Computed values

Ga3AlN4 (space group Pmn21), carriers: holes | HSE06 with spin-orbit coupling where it matters, averaged at 300 K, over all directions | average hole effective mass (HSE06) 1.61 m_e
chalcopyrite MgSiAs2 (space group I-42d) | HSE06 with spin-orbit coupling where it matters, averaged at 300 K, over all directions | average hole effective mass (HSE06) 0.38 m_e
In2Se2S (space group I41md) | HSE06 with spin-orbit coupling where it matters, averaged at 300 K, over all directions | average hole effective mass (HSE06) 0.79 m_e
BeZnMg₃Te₅ (space group P2₁, No. 4), carriers: holes | HSE06 with spin-orbit coupling where it matters, averaged at 300 K, over all directions | average hole effective mass (HSE06) 0.80 m_e
MgSrSbCl (space group P4/nmm, No. 129) | HSE06 with spin-orbit coupling where it matters, averaged at 300 K, over all directions | average hole effective mass (HSE06) 0.79 m_e
aluminum arsenide (AlAs) | HSE06 with spin-orbit coupling where it matters, averaged at 300 K, over all directions | average hole effective mass (HSE06) 0.56 m_e
HgCu₂SiTe₃Se (space group Cm, No. 8) | HSE06 with spin-orbit coupling where it matters, averaged at 300 K, over all directions | average hole effective mass (HSE06) 0.31 m_e
BeZn₂CdTe₄ (space group I-42m, No. 121) | HSE06 with spin-orbit coupling where it matters, averaged at 300 K, over all directions | average hole effective mass (HSE06) 0.46 m_e